According to ωB97M-V//ωB97X-D3(BJ), ion-pair production in the gas phase (e + AlCl(SH) → AlCl⁺ + SH⁻ + e) (remark: not checked against measurements) has a 0 K thermochemical threshold energy of 8.86 eV. According to ωB97M-V with measured sublimation enthalpies and rev-vdW-DF2's formation energy of the solid, the reaction Ru(EtCp)2(g) + AlH3(N(CH3)3)(g) → RuAl(s) + 2 cyclo[C(CHCH3)CHCHCHCH](g) + N(CH3)3(g) + 5/2 H2(g) (remark: this method missed its lab check) has a ΔH(298 K) of reaction of 1.45 eV.